Computed values

With PBE, we obtain for Ta3Te5Se in Cm a density of states within about 0.2 eV of the Fermi level of 0.546 states/eV per atom.
Calculations on TiZrHfN3 in P3m1 (+1% strain applied along the [0001] axis) with LDA yield a density of states within about 0.2 eV of the Fermi level of 0.355 states/eV per atom.
Calculations on Pd2CaAs2 in I4/mmm with r²SCAN yield a density of states within about 0.2 eV of the Fermi level of 0.350 states/eV per atom.
With PBE, we obtain for NbTi2HfN4 in P2/m a density of states within about 0.2 eV of the Fermi level of 0.416 states/eV per atom.